[r2SCAN] SmIr2Ge2 (P4/nmm), Ge and Ir on each other's sites, charge: 0: energy to exchange two nearby atoms = 1.77 eV
[r2SCAN+rVV10] S8O (Pca21, orthorhombic), O–S exchange defect, charge: 0 (remark: ends as another defect, in which an exchanged atom lies far from the site that it was given): energy to exchange two nearby atoms = 0.51 eV
[r2SCAN+rVV10] Zn2TeSe (P3m1, trigonal), Te–Zn exchange defect, charge: 0: energy to exchange two nearby atoms = 4.55 eV
[r2SCAN] FeNi3 (Pmmn, orthorhombic), Fe–Ni exchange defect, charge: 0: energy to exchange two nearby atoms = 0.59 eV
[r2SCAN] La3RhIn5 (P-62m), In and Rh on each other's sites, charge: 0: energy to exchange two nearby atoms = 0.60 eV
[r2SCAN] famatinite Cu3SbS4 (I-42m), Cu and Sb on each other's sites, charge: 0: energy to exchange two nearby atoms = 1.72 eV
[r2SCAN] gamma′-Ni3Al (Pm-3m, cubic), Al–Ni exchange defect, charge: 0: energy to exchange two nearby atoms = 1.09 eV
[r2SCAN+U] TiV2O4 (Fd-3m, cubic), titanium–vanadium anti-site defect pair, charge: 0: energy to exchange two nearby atoms = 0.81 eV